{"compound": "amorphous InGaZnO4 (cooled at 270 K/ps)", "system": "O atom (bonded to 1 In and 2 Ga at 1.82 to 2.17 Å), defect-free, quenched sample 6", "method": "r2SCAN with semicore states", "remark": "such values missed their lab check; a learned potential made the glass", "¹⁷O QCC (C_Q) [MHz]": 4.81}